Compound, Space group, System, Functional, Remark, Result
the gas-phase protolysis Hf(CH3O)4 + PH3 → Hf(CH3O)3(PH2) + CH3OH, -, -, ωB97X-D3(BJ), -, molar reaction entropy ΔrS at T = 298 K and p = 1 bar 27.5 J/(mol K); ΣZPE(products) − ΣZPE(reactants) 7.6 kJ/mol
aluminum antimonide (AlSb), F-43m, substitutional Ca on the Al site, r²SCAN+rVV10, -, number of unpaired electrons (q = +1) 0.0; number of unpaired electrons (q = 0) 1; number of unpaired electrons (q = -1) 0.0; μ_Ca in the PAW sphere at defect charge state q = 0 0.03 μ_B
IGZO (InGaZnO4), P2/m, "complex formed by substitutional W on the In site and substitutional Li on the Zn site, Ga and Zn ordered in rows, charge 0, spin 1, on the In site with 6 O at a mean 2.19 Å, about C1 symmetry, nucleus: Li with 4 O at 1.96 to 2.05 Å, part of the defect, 3.51 Å from the atom with the most spin", DD-PBE0 on HSE06 geometries, sensitive to the k-mesh, a_iso(⁷Li) 0.33 MHz; anisotropic ⁷Li hyperfine constant b (A∥ = a + 2b) 0.68 MHz; ⁷Li quadrupole coupling constant (QCC) -0.07 MHz; net unpaired spin inside the atomic Voronoi polyhedron 0.001 electrons
a-In–Ga–Zn–O with cation ratio In:Ga:Zn = 1:3:6, -, "O atom (bonded to 1 In, 1 Ga and 2 Zn; 2.90 Å from the defect) at an O vacancy holding one H (charge +1; as H on metal; the missing O was bonded to 1 Ga and 3 Zn; nearest metals Ga at 1.7 Å, Zn at 2.0 Å, Zn at 2.1 Å, Zn at 2.6 Å and Zn at 3.4 Å)", HSE06 on r²SCAN geometries, such values missed their lab check; a learned potential made the glass, ¹⁷O quadrupole coupling C_Q (eQV_zz/h) -3.07 MHz
"indium zinc oxide (amorphous, 1 In per 5 Zn)", -, "O atom (bonded to 1 In and 3 Zn; 2.97 Å from the defect) at an O vacancy holding two H (charge +2; as one H on metal and a hydroxyl; the missing O was bonded to 4 Zn; nearest metals Zn at 1.7 Å, Zn at 2.0 Å, Zn at 2.2 Å, Zn at 2.6 Å and In at 3.1 Å)", DFT (r2SCAN), "not checked against measurements; a learned potential made the glass; includes a lasting rearrangement of the glass; without the cell's charged background, about 0.2 eV higher per unit of positive charge; with the core hole its sign may differ", "ΔEB(O 1s, initial state) with respect to the pristine-film O average 0.25 eV; ΔEB(O 1s, initial state) with respect to the same site in the defect-free cell -0.01 eV"
Hf at the coincidence interface of Cu(111) with Si-terminated 3C-SiC(111), -, "one solute atom per 0.72 nm², matched at 13:9 surface cells, rotated by 13.9°, SiC strained by -1.4% and -1.4%", DFT (r2SCAN), "not checked against measurements; an idealized interface, with no sites tried inside the SiC; the conductor would break within itself first; includes a transfer of charge that parted faces wouldn't have", "ΔE_seg (free surface) for a solute moving from a bulk Cu substitutional site onto the SiC fracture surface, negative if bound -0.01 eV"
the gas-phase dissociative ionization e⁻ + La(OH)(OiPr)2 → La(OiPr)2⁺ + OH + 2 e⁻, -, -, ωB97M-V//ωB97X-D3(BJ), not checked against measurements, 0 K thermochemical limit for the reaction 9.83 eV
vanadium on Mo's site beside O on Se's site in free-standing monolayer 2H-MoSe2, -, -, hybrid DFT (HSE06), not checked against measurements, binding energy for neutral pair from neutral constituents (energy cost of separating the pair) 0.25 eV
amorphous In-Ga-Zn oxide (In:Ga:Zn = 5:1:3), -, "In atom (neighbours O at 2.13, 2.18, 2.19, 2.20 and 2.60 Å; nearest metal Zn at 3.06 Å; 2.04 Å from the defect) with the most spin in its sphere at an O vacancy with one H 2.4 Å away (charge 0; as H on metal; the missing O was bonded to 2 In, 1 Ga and 1 Zn; the metals nearest to the vacant site are In at 2.0 Å, In at 2.0 Å, In at 2.6 Å, In at 3.3 Å and Ga at 3.5 Å)", HSE06 on r²SCAN geometries, not checked against measurements; a learned potential made the glass; the structure isn't a minimum in HSE06; it may ionize in a larger cell; this method's Ga and In couplings were 30 to 70% too small in two measured radicals; the isotropic part lacks core polarization; this form is never the stable one in HSE06, isotropic ¹¹⁵In HFCC 3136 MHz; principal value of A(¹¹⁵In) with the smallest magnitude 3082 MHz; ¹¹⁵In hyperfine coupling tensor principal component (intermediate in magnitude) 3085 MHz; principal hyperfine parameter Aii of ¹¹⁵In (largest in magnitude) 3242 MHz
"W/o-Hf0.5Zr0.5O2/W stack in short circuit ((001)-oriented Pca2_1 film, (110)-oriented metal)", -, "8 cation planes thick, ordered alloy, bcc W strained to fit the film, abrupt single-domain model, polarization counted from cubic fluorite, with Zr in place of all the outermost cations at its top interface, polarized away from the top interface", r²SCAN+rVV10, not checked against measurements, "through-thickness electric field in the film (positive along P, negative against it) 2.5 MV/cm"
clean (100) facet of ZrN, -, "ordered monolayer of the phosphonic acid C6H7O3P (R-PO(OH)2 → RPO3H* + ½ H2, R = phenyl), 3.18 × 10¹⁴ molecules/cm², 1 per cell", rev-vdW-DF2, this kind of calculation missed its lab check, "monolayer thickness (top atom of the uncoated surface to top atom of the molecules, excluding H) 6.6 angstrom"
surface-hydroxylated (0001) α-Al2O3 (areal density of bridging OH = 15.3 nm⁻²), -, "Cl atom (in CH3AlClO3; bonded to Al; accepting 2 H bonds from O) of the adsorbed product of the step O-AlMeCl* + O3 → O-AlCl(CH2-OOOH)* (earlier: AlMe2Cl monomer binds at O-H and loses Me as CH4), adsorption density 0.73 nm⁻²", r²SCAN on r²SCAN+rVV10 geometries, the product may have lower forms, "Bader effective charge of chlorine in the ground state -0.81 e; Bader atomic charge q(Cl) in the core-hole final state, hole charge counted -0.01 e; adsorbate's uptake of Bader electrons in response to core ionisation (overstates the charge transfer) 0.14"